First-principles data

OH-terminated amorphous SiO2 (4.1 OH nm⁻²), bis(diethylamino)silane adsorbed, in-plane cell area 1.45 nm² / r2SCAN+rVV10 (remark: one patch of a glass that a learned potential made; the reference surface relaxed to a lower form; the slab has a lower form) / Δμz of the cell on adsorption, with z along the outward normal and positive meaning positive end outward 0.10 e Å / adsorption-energy ZPE correction 0.05 eV / ΔS_ads^harm at 250 °C, 1 bar -221 J/(mol K)